PBEsol on r2SCAN geometries predicts that Hf impurity in cubic ScAl$_3$ (Pm$\bar{3}$m) (rich limits from the elemental reference phases or the onset of spontaneous vacancy formation, neglecting secondary compound phases) (remark: the same calculation in r2SCAN missed its lab check; this route is in doubt) has a Q (V_Al mechanism, equilibrium, Al-rich, from the most stable site) of 5.43 eV and an equilibrium activation energy for diffusion by the Al vacancy mechanism, relative to its most stable site (Sc-rich limit) of 2.27 eV.
r²SCAN gives Ta impurity in tetragonal Al$_3$Ti (I4/mmm) (rich limits from the elemental reference phases or the onset of spontaneous vacancy formation, neglecting secondary compound phases) (remark: this method missed its lab check; this route is in doubt) an equilibrium activation energy for diffusion by the Al vacancy mechanism, relative to its most stable site (Ti-rich limit) of 3.17 eV and a Q (V_Al mechanism, equilibrium, Al-rich, from the most stable site) of 5.95 eV.
optB86b-vdW on r2SCAN geometries predicts that Si impurity in tetragonal Al$_2$Cu (I4/mcm) (rich limits from the elemental reference phases or the onset of spontaneous vacancy formation, neglecting secondary compound phases) (remark: the same calculation in r2SCAN missed its lab check; this route is in doubt) has an equilibrium activation energy for diffusion by the Al vacancy mechanism, relative to its most stable site (Cu-rich limit) of 1.79 eV and a Q (V_Al mechanism, equilibrium, Al-rich, from the most stable site) of 2.16 eV.
optB86b-vdW on r2SCAN geometries predicts that Mn impurity in cubic AlNi (Pm$\bar{3}$m) (rich limits from the elemental reference phases or the onset of spontaneous vacancy formation, neglecting secondary compound phases) (remark: the same calculation in r2SCAN missed its lab check) has an equilibrium activation energy for diffusion by the Al vacancy mechanism, relative to its most stable site (Ni-rich limit) of 2.90 eV and a Q (V_Al mechanism, equilibrium, Al-rich, from the most stable site) of 4.72 eV.
optB86b-vdW on r2SCAN geometries gives Ni impurity in cubic AlRu (Pm$\bar{3}$m) (rich limits from the elemental reference phases or the onset of spontaneous vacancy formation, neglecting secondary compound phases) (remark: the same calculation in r2SCAN missed its lab check; this route is in doubt) an equilibrium activation energy for diffusion by the Al vacancy mechanism, relative to its most stable site (Ru-rich limit) of 6.27 eV and a Q (V_Al mechanism, equilibrium, Al-rich, from the most stable site) of 10.04 eV.